compound & method & clearing chemical potential [eV] & mean surface stress [N/m] & chemical-potential margin to the nearest phase boundary [eV] & ΔE (segregation) [eV] \\
\hline
P in Ge(001) (Δμ_Cl = −0.05 eV) & VASP (PBE) & -0.716 & -0.123 & 0.60 & -0.356 \\
boron in the (001) face of silicon at +2.5 percent strain with the arsenic chemical potential set to Δμ = −0.66 eV & r²SCAN & -0.907 & 1.99 & 0.20 & -0.453 \\